Calculated properties

| compound | symmetry | case | method | remark | result |
|---|---|---|---|---|---|
| Ga2AlPAs2 | P3m1 | external pressure of 2 GPa | r²SCAN | - | average volume per atom 21 Å³/atom |
| NbWC | P3m1 | - | HSE | doubtful: it includes the strain energy of another functional's geometry | formation energy -0.4 eV/atom |